| Compound | System | Method | Remark | Minimum bond length from adsorbed-species niobium to surface silicon [angstrom] | Shortest bond from adsorbate Nb to surface Nb [angstrom] | Minimum bond length from adsorbed-species carbon to surface silicon [angstrom] | Minimum bond length from adsorbed-species carbon to surface niobium [angstrom] | Minimum bond length from adsorbed-species hydrogen to surface niobium [angstrom] | Minimum bond length from adsorbed-species chlorine to surface niobium [angstrom] |
|---|---|---|---|---|---|---|---|---|---|
| Nb(CH3)3Cl2 on N(CH3)2-covered, Si-terminated NbSi2(10-12) (N(CH3)2 coverage 3.3 nm⁻²) | slab cell with a surface area of 1.53 nm² | rev-vdW-DF2 | the layer rearranges into a higher form than its reference, and a lower one may exist; the search may have missed a lower arrangement of the layer | 2.51 | 3.28 | 1.97 | 2.58 | 2.10 | 2.54 |